amorphous InGaZnO4 (a-InGaZnO4), Zn atom (bonded to 4 O; 3.94 Å from the defect) at an O vacancy (charge +2; the missing O was bonded to 1 Ga and 2 Zn; nearest metals Zn at 2.2 Å, Ga at 2.5 Å, Zn at 2.8 Å, Ga at 3.1 Å and Ga at 3.5 Å)
functional: HSE06 on r2SCAN geometries
remark: such values missed their lab check; a learned potential made the glass
quadrupole coupling C_Q of ⁶⁷Zn: 32.2 MHz